DFT results

1. NbW2CrAsP in Pm, 2 + 2 superlattice: DFT-PBE mean interatomic distance between phosphorus and its 14 nearest neighbouring atoms 2.918 Å, mean interatomic distance between arsenic and its 14 nearest neighbouring atoms 2.923 Å